Simulation summary

- PbS$_2$ in Pnnm: HLE16 strong-absorption edge at α = 10 × 10⁴ cm⁻¹ 2.118 eV, reflectance (589 nm) 25.93 %, real part of the complex refractive index at 589 nm 2.998, k (589 nm) 0.452, real part of the complex refractive index at 193 nm 1.643, k (193 nm) 1.144
- La2FeRuGe2 in P21/m, 2 + 2 superlattice: r2SCAN cell volume per atom 21 Å^3/atom